monoclinic Ba$_6$Ge$_2$I$_3$Cl (No. 12)
functional: r²SCAN+rVV10
mean Bader atomic volume of barium: 31.9 Å^3
mean Bader atomic volume of germanium: 51.9 Å^3
mean Bader atomic volume of iodine: 55.1 Å^3
mean Bader atomic volume of chlorine: 35.9 Å^3

La5Ni2Al3 (Cmcm)
functional: r2SCAN
remark: metallic, and in good metals electrons carry most of the heat
electronic thermal conductivity LσT at 300 K (Wiedemann–Franz): 3.2 W m⁻¹ K⁻¹
B/G: 2.52
speed of sound (longitudinal): 3.73 km s⁻¹
sound velocity v$_T$ (shear mode): 1.90 km s⁻¹
average acoustic velocity: 2.13 km s⁻¹
Debye characteristic temperature: 215 K
minimum lattice thermal conductivity: 0.48 W m⁻¹ K⁻¹

Na3Li3Fe2(CO3)2(PO4)2 (P1)
functional: r²SCAN+U
2p-projected electron count per O site in the occupied bands: 5.0
band center ε_2p − E$_{VBM}$ of occupied O states: -4.52 eV

orthorhombic intermetallic HfTi$_3$ (No. 63)
functional: r2SCAN
elastic tensor component C$_{44}$: 51.8 GPa
elastic tensor component C$_{55}$: 51.2 GPa
elastic tensor component C$_{66}$: 50.5 GPa